DFT results

rev-vdW-DF2 predicts that solid Cr(C9H10S)(CO)3 (C9H10S has SMILES CC1SCc2ccccc21) (P21 molecular crystal, primitive cell of 2 formula units) (remark: this method missed its lab check on differences between like compounds) has a ΔZPVE (solid → vapor) of -3.8 kJ mol⁻¹. rev-vdW-DF2 predicts that solid Fe(C10H14O2)(CO)3 (C10H14O2 has SMILES CC(=O)OC1=CC(C)(C)CC=C1) (molecular crystal, SG P-1, 2 f.u./primitive cell) (remark: this method missed its lab check on differences between like compounds) has a ΔZPVE (solid → vapor) of -3.6 kJ mol⁻¹.